Simulation summary

1. BiOI (space group #12): r2SCAN+D3(BJ) energy of formation -1.09 eV per atom
2. BiCdKCl6 (space group #149): r2SCAN+SOC volume 31.5 Å³ per atom
3. AgLiY2Sr2Se6 (space group #38): DFT-HSE06 volume 25.4 Å³ per atom
4. AlGa3PAs3 (space group #156), -2% isotropic strain within the (0001) plane: PET-OMat-S+D3(BJ) (machine-learned potential) (remark: without LO-TO splitting) top optical phonon 388 cm⁻¹
5. Hf3BN2 (space group #71), -1.5% isotropic strain within the (001) plane: CHGNet 0.3.0 (machine-learned potential) (remark: without LO-TO splitting) top optical phonon 605 cm⁻¹
6. Au10VTa (space group #44): DFT-PBEsol (remark: not the ground state) energy of mixing from TaAu5 and VAu5 in the P-62m structure 2.527 meV/atom, Poisson's ratio (Hill average) 0.373, longitudinal speed of sound in a polycrystal 3.660 km/s, transverse speed of sound in a polycrystal 1.649 km/s, elastic Debye temperature 216.5 K
7. PdAu (space group #187), in the PtPd lattice: DFT (LDA) density of states within about 0.2 eV of the Fermi level 0.552 states/eV per atom, mean Fermi velocity 5.929 10⁵ m/s
8. PdCo3Ni2 (space group #187), -0.5% isotropic strain within the (11-20) plane: EAM (force field) lowest optical phonon at the zone centre (negative if imaginary) 57.37 cm⁻¹
9. Hf2GeN (space group #194), under biaxial strain of +2.4% in the (0001) plane, other dimensions fixed: SevenNet-l3i5 (machine-learned potential) lowest optical phonon at the zone centre (negative if imaginary) 45.29 cm⁻¹
10. PbCsO6I (space group #149): DFT-PBEsol elastic constant C33 40.80 GPa, elastic constant C44 10.88 GPa, Poisson's ratio (Hill average) 0.321, longitudinal speed of sound in a polycrystal 3.498 km/s, transverse speed of sound in a polycrystal 1.797 km/s, elastic Debye temperature 223.5 K
11. GaPt3Ti2 (space group #123): r2SCAN+SOC (remark: doubtful) density of states within about 0.2 eV of the Fermi level 0.913 states/eV per atom
12. AgCaGeSi2 (space group #107): DFT-r2SCAN density of states within about 0.2 eV of the Fermi level 0.209 states/eV per atom, Drude plasma energy (mean over directions) 5.571 eV, Drude plasma energy (in the basal plane) 6.607 eV, Drude plasma energy (along c) 2.408 eV, resistivity times mean free path, ρλ (mean over directions) 17.98 10⁻¹⁶ Ω m², resistivity times mean free path, ρλ (in the basal plane) 13.14 10⁻¹⁶ Ω m²
13. Ni2Pt3Co3 (space group #69): DFT-r2SCAN mean distance from Pt to its 12 nearest neighbours 2.625 Å
14. InB3AsBi3 (space group #38): HISS (remark: doubtful: the gap is so narrow that the bands may be inverted) hole mass (harmonic mean over directions) 0.066 m_e
15. CaB2Se4 (space group #66): DFT-HSE06 (remark: doubtful) hole mass (harmonic mean over directions) 0.503 m_e
16. SnGe (space group #186), -0.5% axial strain in the [0001] direction: SCAN volume 28.7 Å³ per atom